## Rb2PdSSe (Imm2, orthorhombic), (100) facet, 3.7 Å film
PBEsol results
IP: 3.64 eV

## RhAsS (P2_13, cubic), (110) facet, 8.1 Å film
HSE06 results
IP: 4.67 eV

## BeZnS2 (Pmn2_1, orthorhombic), (010) facet, 21.7 Å film
HSE06 results
IP: 6.63 eV

## HfPt2S3Se3, substitutional nitrogen on the sulfur site (site 2 of 3) in a sheet, 1 in 9
r2SCAN results
remark: doubtful
IP: 5.77 eV

## alpha-ruthenium tetraphosphide (P2_1/c, monoclinic), (010) facet, 9.3 Å film
EV93 results
IP: 4.86 eV

## Al4CO4 (Cmc21), (110) surface, 9.6 Å film
HSE06@PBE results
IP: 4.76 eV

## AgAs2 (P2_1/c, monoclinic), (001) facet, 15.4 Å film
HSE06 results
IP: 5.07 eV

## KBaBi (P6_3/mmc, hexagonal), (11-20) facet, 12.1 Å film
r2SCAN results
IP: 2.65 eV

## MgCd2Zn3S6 (P31m, trigonal), (10-10) facet, 5.9 Å film
HSE06 results
IP: 6.83 eV

## TiWO5 (Cm, monoclinic), (010) facet, 3.8 Å film
PBEsol results
IP: 6.83 eV

## GdCuO2, film, in (11-20) orientation,, about 7 Å thick (on the ordered crystal's own axes)
HISS results
IP: 5.08 eV

## W2SeTe3, substitutional molybdenum on the tungsten site (next to 2 Se and 4 Te) in a sheet, 1 in 12
TM results
remark: doubtful
IP: 4.99 eV

## SrZnO2 (strontium zinc oxide) (Pna2_1, orthorhombic), (010) facet, 10.8 Å film
optPBE-vdW results
IP: 4.26 eV

## Te2As2S (P-1, triclinic), ultrathin sheet, 1 layer
mBEEF results
IP: 5.49 eV

## BeZn4S5 (R3m), (11-20) surface, 7.4 Å film
PBEsol results
IP: 6.15 eV

## ZnWO4 (zinc tungstate) (P2_1/c, monoclinic), (010) facet, 7.0 Å film
r²SCAN+SOC results
IP: 7.60 eV

## Sc2S2Te (Immm, orthorhombic), (010) facet, 10.1 Å film
r2SCAN results
IP: 5.74 eV

## GaAlSe3, ultrathin sheet
rMS-RPBEl results
IP: 6.13 eV

## CsBr (P63/mmc), (11-20) surface, 12.4 Å film
MS2 results
IP: 5.22 eV
experiment: CsBr (Pm-3m): ionisation energy = 7.29 eV (photoelectric threshold)

## VNICl3 (P-1), sheet, 2 layers
HISS results
IP: 7.73 eV

## CaSb (P6_3/mmc, hexagonal), (10-10) facet, 8.2 Å film
HSE06 results
IP: 3.13 eV

## La2NiZnO6 (R-3, rhombohedral), (11-20) facet, 11.0 Å film
LDA results
IP: 6.37 eV

## Y2PdAs2 (P63mc), (11-20) surface, 4.2 Å film
rMS-RPBEl results
IP: 3.99 eV

## alpha-BaCu2Se2, (001) facet, 21.3 Å film
HSE12s results
IP: 3.57 eV

## Pb3SnO6 (R-3, rhombohedral), (11-20) facet, 8.9 Å film
PBEsol results
IP: 5.43 eV

## InGaCl6, ultrathin sheet
LDA results
IP: 8.08 eV

## YTaIr2Sb2 (Pmn2_1, orthorhombic), (110) facet, 12.0 Å film
PBEsol results
IP: 3.83 eV

## CsZnBr3 (C2/m, monoclinic), (110) facet, 7.7 Å film
PBEsol results
IP: 6.39 eV

## MgNbRuAl (F-43m, cubic), (110) facet, 4.4 Å film
TASK results
IP: 3.88 eV

## Sn2S3Te (C2/m, monoclinic), ultrathin sheet, 2 layers
r²SCAN+D3(BJ)-ATM+SOC results
IP: 6.12 eV

## Al2SiS (I-42d, tetragonal), (110) facet, 3.9 Å film
SCAN+rVV10 results
IP: 5.42 eV

## FrICl2 (R-3m), (11-20) surface, 9.5 Å film
LAK results
IP: 6.14 eV